Simulation summary

GGA-PBE predicts that Sc3Zr2Sn3B (P63/mcm) has a net moment of 0.00 μB/atom.
r²SCAN predicts that Ni2ZrS4 (I41/a) has a net moment of 0.00 μB/atom.
r2SCAN+rVV10 gives Ir₃TeBr₇ (P3m1) a net moment of 0.00 μB/atom.
HSE predicts that the potassium phosphide K₃P₇ (R3c) has a net moment of 0.00 μB/atom.
r2SCAN+U predicts that VWCl5 (Cm) has a net moment of 0.00 μB/atom.
r²SCAN predicts that NdZn2Ga2 (I4/mmm) (remark: 4f moments left out) has a net moment of 0.00 μB/atom.
r²SCAN predicts that LaAuSi (Imma) has a net moment of 0.00 μB/atom.
r2SCAN+rVV10 gives the potassium magnesium iodide K₂MgI₄ (P2₁) a net moment of 0.00 μB/atom.
r²SCAN gives Li5Cl2F3 (P4/nmm) a net moment of 0.00 μB/atom.
r²SCAN predicts that ordered Mg₀.₅Cd₀.₅In (C2/m) has a net moment of 0.00 μB/atom.
HSE06+D3 predicts that the barium lutetium gold oxide Ba₃Lu₂Au₂O₅ (I4/mmm) has a net moment of 0.00 μB/atom.
r2SCAN+rVV10 gives the strontium manganese nitride SrMn₂N₂ (P-3m1) a net moment of 0.00 μB/atom.